Cu4Ge in I4/m by anisotropic Eliashberg theory in r²SCAN -> r2SCAN superconducting critical temperature from the anisotropic Eliashberg equations with any spin–orbit coupling (SOC) correction applied 0.0 K
TiVTc2 in P4/mmm by anisotropic Eliashberg theory in r²SCAN -> r2SCAN superconducting critical temperature from the anisotropic Eliashberg equations with any spin–orbit coupling (SOC) correction applied 0.3 K
Ca3CuSi7Y in P-6m2, No. 187, spin-orbit: if heavy by anisotropic Eliashberg theory in r²SCAN -> r2SCAN superconducting critical temperature from the anisotropic Eliashberg equations with any spin–orbit coupling (SOC) correction applied 5.3 K
BaCuGe in P63/mmc, spin-orbit: if heavy by anisotropic Eliashberg theory in r²SCAN -> r2SCAN superconducting critical temperature from the anisotropic Eliashberg equations with any spin–orbit coupling (SOC) correction applied 0.8 K
ZrNbN in P4/mmm, spin-orbit: if heavy by anisotropic Eliashberg theory in r²SCAN -> r2SCAN superconducting critical temperature from the anisotropic Eliashberg equations with any spin–orbit coupling (SOC) correction applied 5.3 K
NbV2Si in P42/mmc, spin-orbit: if heavy by anisotropic Eliashberg theory in r²SCAN -> r2SCAN superconducting critical temperature from the anisotropic Eliashberg equations with any spin–orbit coupling (SOC) correction applied 17.3 K
α-SV3 by anisotropic Eliashberg theory in r²SCAN -> r2SCAN superconducting critical temperature from the anisotropic Eliashberg equations with any spin–orbit coupling (SOC) correction applied 4.8 K
NbSiTc in P-62m, No. 189, spin-orbit: if heavy by anisotropic Eliashberg theory in r²SCAN -> r2SCAN superconducting critical temperature from the anisotropic Eliashberg equations with any spin–orbit coupling (SOC) correction applied 15.1 K
CMoTc6 in P3m1, No. 156 by anisotropic Eliashberg theory in r²SCAN -> r2SCAN superconducting critical temperature from the anisotropic Eliashberg equations with any spin–orbit coupling (SOC) correction applied 12.4 K
BrCY in C2/m, No. 12 by anisotropic Eliashberg theory in r²SCAN -> r2SCAN superconducting critical temperature from the anisotropic Eliashberg equations with any spin–orbit coupling (SOC) correction applied 6.4 K
ScS in P63/mmc, spin-orbit: if heavy by anisotropic Eliashberg theory in r²SCAN -> r2SCAN superconducting critical temperature from the anisotropic Eliashberg equations with any spin–orbit coupling (SOC) correction applied 0.1 K
CuRhSe4 in P21/c, spin-orbit: if heavy by anisotropic Eliashberg theory in r²SCAN -> r2SCAN superconducting critical temperature from the anisotropic Eliashberg equations with any spin–orbit coupling (SOC) correction applied 0.6 K
In3Se4 in Fd-3m, No. 227, spin-orbit: if heavy by anisotropic Eliashberg theory in r²SCAN -> r2SCAN superconducting critical temperature from the anisotropic Eliashberg equations with any spin–orbit coupling (SOC) correction applied 5.0 K
Be4CuSi in F-43m, No. 216, spin-orbit: if heavy by anisotropic Eliashberg theory in r²SCAN -> r2SCAN superconducting critical temperature from the anisotropic Eliashberg equations with any spin–orbit coupling (SOC) correction applied 4.8 K
Al5SiY3 in P-62m, No. 189, spin-orbit: if heavy by anisotropic Eliashberg theory in r²SCAN -> r2SCAN superconducting critical temperature from the anisotropic Eliashberg equations with any spin–orbit coupling (SOC) correction applied 0.0 K
C3Nb4Si in P6_3/mmc, No. 194, spin-orbit: if heavy by anisotropic Eliashberg theory in r²SCAN -> r2SCAN superconducting critical temperature from the anisotropic Eliashberg equations with any spin–orbit coupling (SOC) correction applied 10.6 K